crystal; symmetry; theory; result
Tc5Pt3B; Cm; r²SCAN; "ρ 14.54 g/cc; E_coh per atom 6.19 eV per atom; N(E_F) 0.865 per eV per atom"
CaSmNiO4; I4mm; r²SCAN; volume per atom 11.8 Å3/atom
Ba2SrNbO5(OH); P1; at 0 K, r²SCAN; "maximum clamped Pockels coefficient r^S 6.88 pm/V; constant-strain EO figure of merit n³r in the most favorable direction 51.9 pm/V; maximum clamped EO figure of merit n³r/ε_r (ε_r in the field direction) 2.34 pm/V"
KTlCl2; Fm-3m; r²SCAN; optical dielectric constant calculated with r2SCAN 3.62
CsCaTaO4; I-4; r²SCAN; "high-frequency dielectric constant 2.40; lowest optical phonon frequency at Γ 49 cm-1; maximum zone-center phonon frequency with LO-TO splitting 892 cm-1"
Na3AuPo2; R-3c; r²SCAN+rVV10; total magnetic moment per atom 0.00 Bohr magnetons per atom
NaBF4; I-42m; r²SCAN; "d_h 0.0 pC/N; maximum shear piezoelectric coefficient 8.9 pC/N; largest squared coupling factor of the thickness-shear mode 4.0 %"
CaLa3Bi3Te; Pm-3m; r²SCAN; total magnetic moment per atom 0.00 Bohr magnetons per atom